At the rev-vdW-DF2 level, dissociation of adsorbed SiH$_2$CH$_3$ into adsorbed SiHCH$_3$ and an adsorbed H atom on Si-terminated PtSi(011) (axes b < a < c) (remark: this method missed its lab check) shows an activation energy (E$_a$) relative to the adsorbed reactant state of 0.65 eV. According to r2SCAN meta-GGA, an O atom (bonded to 1 In and 3 Zn at 1.92 to 2.28 Å) in amorphous 1:1:2 indium-gallium-zinc oxide (defect-free, melt-quenched sample 2) (remark: such values missed their lab check; a learned potential made the glass) has a ¹⁷O C_Q of -1.79 MHz and a quadrupolar asymmetry parameter η$_Q$ of 0.80. At the r2SCAN meta-GGA level, an O atom (bonded to 3 In; to 4 In without the defect; 3.00 Å from the defect) at an O vacancy holding one H (charge -1; as H on metal; the missing O was bonded to 2 In and 1 Ga; nearest metals In at 1.6 Å, In at 2.0 Å, In at 2.9 Å, In at 3.5 Å and Ga at 3.5 Å) in low-density non-crystalline InGaZnO$_4$ (mass density 5.24 g/cm³) (remark: such values missed their lab check; a learned potential made the glass; metals trap two of the electrons, and in HSE06 such forms are almost never as stable as charge +1) shows a ¹⁷O C_Q of 5.57 MHz and a quadrupolar asymmetry parameter η$_Q$ of 0.23. At the DFT-LDA level, a periodic (110) heterostructure of rutile-structured TiO$_2$ and SnO$_2$ (2 + 2 cation planes per period, relaxed to zero stress, P$\bar{1}$, axes of the ideal rutile cell chosen so that a ≤ b) (remark: not checked against measurements) shows a lattice parameter along the a axis of 4.656 Å, a lattice parameter b of 4.665 Å, a length of lattice vector c of 3.063 Å, a volume per f.u. of 33.26 Å^3 and a maximum deviation of the cell angles from 90° of 0.9 deg. At the B3LYP-D4/C-PCM with 12 explicit outer waters level, TaF$_4$(OH)$_2$⁻ (aq) (octahedral, spin multiplicity 1) shows an average Ta–F bond length of 1.974 Å, a d$_{avg}$(Ta–OH) of 1.914 Å, a H-bond count with outer waters (solute as donor) of 2 and a number of hydrogen bonds accepted from outer-sphere water molecules of 6. At the harmonic transition-state theory on RPBE//rev-vdW-DF2 level, cyclo[CH$_2$CHCHCHCHCHCHCH]* + O* → cyclo[CCHCH$_2$CHCHCHCHCH]* + OH* on Cu(111) shows a log₁₀(k$_1$/s⁻¹), forward step, per site with θ = 1 for each adsorbed reactant, T = 200 °C of 3.9, a log₁₀(k$_1$/s⁻¹), forward step, per site with θ = 1 for each adsorbed reactant, T = 300 °C of 5.5, a log₁₀(k$_1$/s⁻¹), forward step, per site with θ = 1 for each adsorbed reactant, T = 400 °C of 6.6 and a lg(k$_{rev}$/s⁻¹) at 300 °C, site-normalised, unit coverages of 7.5. At the r2SCAN meta-GGA level, an O atom (bonded to 1 In, 2 Ga and 1 Zn; 2.72 Å from the defect) at an O vacancy holding one H (charge -1; as H on metal; the missing O was bonded to 1 In and 2 Ga; nearest metals Ga at 1.6 Å, Ga at 2.2 Å, In at 2.5 Å, Ga at 2.7 Å and Ga at 3.5 Å) in amorphous 2:3:1 indium-gallium-zinc oxide (remark: such values missed their lab check; a learned potential made the glass; it may ionize in a larger cell; metals trap two of the electrons, and in HSE06 such forms are almost never as stable as charge +1) shows a ¹⁷O C_Q of 3.82 MHz and a quadrupolar asymmetry parameter η$_Q$ of 0.70. At the HSE06 ΔSCF on r2SCAN geometries level, S on N's site in BN in F-43m (charge +1, atom: N with 4 B at 1.53 to 1.58 Å, 2.6 Å from the defect) (remark: such values missed their lab check) shows a ΔE$_B$(N 1s) relative to the perfect crystal of 0.79 eV. According to transition-state theory with Eckart tunneling on ωB97M-V//ωB97X-D3(BJ), the gas-phase reaction MoCl5 + cyclo[NHSiH2NHSiH2] → Mo(NHSiH2NHSiH2Cl)Cl4 (second reactant: a molecular model of a silazane ring of two Si; surface modeled: silicon nitride) (remark: not checked against measurements; a structure keeps a stray imaginary mode; overstated, as the saddle lies below the reactants) has a log₁₀ of the rate coefficient in cm³ molecule⁻¹ s⁻¹ at 100 °C in the high-pressure limit of -9.7, a log₁₀ of the rate coefficient in cm³ molecule⁻¹ s⁻¹ at 200 °C in the high-pressure limit of -10.7, a log₁₀ of the rate coefficient in cm³ molecule⁻¹ s⁻¹ at 300 °C in the high-pressure limit of -11.6 and a log₁₀ of the rate coefficient in cm³ molecule⁻¹ s⁻¹ at 400 °C in the high-pressure limit of -12.2. According to rev-vdW-DF2, an ordered monolayer of the carboxylic acid C9H18O2 (R-COOH → RCOO* + ½ H2, R = octyl) on bare Mo(110) (4.77 molecules per nm², 1 per cell) (remark: not checked against measurements) has a WF of the uncoated surface of 4.83 eV. According to PBEsol on HSE06 geometries, a F atom occupying an O lattice site (FO) in m-zirconium oxide (charge 0, spin 1/2, on the O site with 3 Zr at a mean 2.09 Å, about C1 symmetry, nucleus: F with 3 Zr at 2.19 to 2.28 Å and 1 O at 2.49 Å, part of the defect, 2.22 Å from the atom with the most spin) has a site spin magnetisation (Voronoi-cell integration) of 0.009 electrons. At the rev-vdW-DF2//r2SCAN+rVV10 level, the reaction [CH2O3S]H* + RuO4 → [CH2O3S]ORuO2(OH)* at a full inhibitor layer of methanesulfonic acid (bound by MeSO3H + OH* → CH3SO3* + H2O; 3.4 per nm²) on amorphous SiO$_2$ with 4.1 OH per 100 Å² of surface (surface cell area 1.45 nm²) (remark: not checked against measurements; one patch of a glass that a learned potential made; the slab has a lower form) shows a reaction energy from the separated reactants to the adsorbed products of -0.83 eV. At the r2SCAN+rVV10 level, the reaction Si-H + NH3 → Si-NH2 + H2 of one molecule with one Si-H bond in amorphous hydrogenated silicon nitride (SiN:H) with 20 atomic percent hydrogen (simulation cell Si$_{44}$N$_{62}$H$_{26}$) (min. found across such bonds) (remark: this method missed its lab check on reaction energies; the glass is a bond-switching model) shows a net reaction energy (zero at infinitely separated molecule and glass, byproduct evolved as free gas, exothermic negative) of -0.93 eV. According to rev-vdW-DF2//r2SCAN+rVV10, the reaction Hf(hfac)3* + F* → Hf vacancy + HfF(hfac)3(g) at a top Hf atom (originally bonded to 6 F) on amorphous HfOF2 (1.39 nm² cell) (remark: not checked against measurements; a state may be metastable; crowded by its periodic images; one site of one small amorphous model) has an etch product desorption energy of 1.71 eV. According to optB88-vdW//rev-vdW-DF2, *CoI$_2$ → *CoI + *I on the Al/Co-terminated CoAl(110) facet (remark: the same calculation in rev-vdW-DF2 missed its lab check) has an activation energy (E$_a$) relative to the adsorbed reactant state of 0.35 eV. According to DD-PBE0 on HSE06 geometries, a Sn atom occupying a Hf lattice site (SnHf) in baddeleyite-type hafnium dioxide (charge +1, spin 1/2, about C1 symmetry, nucleus: Hf with 7 O at 2.03 to 2.21 Å, 2.17 Å from the atom with the most spin) has a site spin magnetisation (Voronoi-cell integration) of -0.013 electrons.